First-principles data

At the SCAN level, triclinic Al16Li8N32Nb5V3 (space group P1, triclinic) shows a cell volume per atom of 11.0 Å3/atom.
At the r2SCAN level, the (21-31) surface of La2Pd15Au2 (space group R-3m) shows a surface formation energy of 1.43 J m-2.
According to r2SCAN+rVV10, Ga2Al7As9 (space group P63cm) has a ρ_calc of 4.08 g/cc, a formation energy with respect to competing phases of 4 meV atom⁻¹ and a cohesion energy of 3.89 eV atom⁻¹.
According to r2SCAN, BeAl4 (space group I4/m) (spin-orbit: if heavy) has a r2SCAN logarithmically averaged phonon energy ħω_log, with the spin-orbit coupling correction if any of 28.9 meV, a clean-limit λ_L (r2SCAN, SOC-corrected where applicable) of 20 nm, a ξ_0 (clean limit, r2SCAN + any SOC correction) of 419 nm, a relative width of the superconducting gap distribution on the Fermi surface in r2SCAN, with any spin-orbit coupling correction of 28 % and a r2SCAN λ⟨ω²⟩ with spin-orbit correction where applied of 558 meV².
According to PBEsol, Mg2RhAg (space group Fm-3m) has a ρ_calc of 6.78 g/cc and a D(E_F) of 0.39 per eV per atom.
Measurements on Ga2Se3 (β, Cc) find a band gap of 1.98 eV (300 K, indirect, optical absorption). According to r2SCANh, monoclinic Ga2Se3 (space group C2/m, monoclinic) has a calculated electronic band gap of 0.29 eV.
According to the bands' velocities (r2SCAN, with PBEsol's spin-orbit correction), tetragonal Bi4Sc5Te (space group I4/m, tetragonal) has a Drude plasma frequency from r2SCAN, SOC-corrected where applicable of 2.94 eV.
According to r2SCAN, tetragonal O5Sc4 (space group I4/m, tetragonal) has a calculated electronic band gap of 0.00 eV.